Computed values

LaMg11Hg in C2/m, interstitial H
functional: BEEF-vdW
binding energy Eb of one inserted H atom: 0.04 eV
relaxation volume of one H interstitial: 1.9 Å^3
change in total magnetic moment of the cell on adding one H atom: 0.00 μB

Pt7Sc3Si4 in No. 12, hydrogen at an interstitial site (H_i)
functional: r2SCAN
binding energy Eb of one inserted H atom: -0.30 eV
relaxation volume of one H interstitial: 3.3 Å^3
change in total magnetic moment of the cell on adding one H atom: 0.00 μB

La4Pd3Sn in No. 25, hydrogen at an interstitial site (H_i)
functional: r2SCAN
binding energy Eb of one inserted H atom: 0.85 eV
relaxation volume of one H interstitial: 0.0 Å^3
change in total magnetic moment of the cell on adding one H atom: 0.00 μB

As2O6Pd in No. 162, hydrogen at an interstitial site (H_i)
functional: r2SCAN
binding energy Eb of one inserted H atom: -0.39 eV
relaxation volume of one H interstitial: 8.9 Å^3
change in total magnetic moment of the cell on adding one H atom: 0.44 μB

cubic Bi2Pt, hydrogen at an interstitial site (H_i)
functional: r2SCAN
binding energy Eb of one inserted H atom: -0.50 eV
relaxation volume of one H interstitial: 5.8 Å^3
change in total magnetic moment of the cell on adding one H atom: 0.00 μB

Ca2InSn in No. 38, hydrogen at an interstitial site (H_i)
functional: r2SCAN
binding energy Eb of one inserted H atom: 0.11 eV
relaxation volume of one H interstitial: 0.6 Å^3
change in total magnetic moment of the cell on adding one H atom: 0.00 μB

Pt3Sn2Sb4 in Pm, interstitial H
functional: r2SCAN
binding energy Eb of one inserted H atom: -0.38 eV
relaxation volume of one H interstitial: 4.5 Å^3
change in total magnetic moment of the cell on adding one H atom: 0.00 μB

BNi2 in No. 140, hydrogen at an interstitial site (H_i)
functional: r2SCAN
binding energy Eb of one inserted H atom: -0.43 eV
relaxation volume of one H interstitial: 2.7 Å^3
change in total magnetic moment of the cell on adding one H atom: 0.00 μB

L12 Pd3Sc in No. 221, hydrogen at an interstitial site (H_i)
functional: r2SCAN
binding energy Eb of one inserted H atom: 0.31 eV
relaxation volume of one H interstitial: 2.3 Å^3
change in total magnetic moment of the cell on adding one H atom: 0.00 μB

Cu8HfMg3 in No. 156, hydrogen at an interstitial site (H_i)
functional: r2SCAN
binding energy Eb of one inserted H atom: -0.10 eV
relaxation volume of one H interstitial: 3.6 Å^3
change in total magnetic moment of the cell on adding one H atom: 0.00 μB

Ni7Zr2 in No. 12, hydrogen at an interstitial site (H_i)
functional: r2SCAN
binding energy Eb of one inserted H atom: 0.33 eV
relaxation volume of one H interstitial: 1.8 Å^3
change in total magnetic moment of the cell on adding one H atom: 0.00 μB

GeSiZr3 in No. 65, hydrogen at an interstitial site (H_i)
functional: r2SCAN
binding energy Eb of one inserted H atom: 0.91 eV
relaxation volume of one H interstitial: 1.1 Å^3
change in total magnetic moment of the cell on adding one H atom: 0.00 μB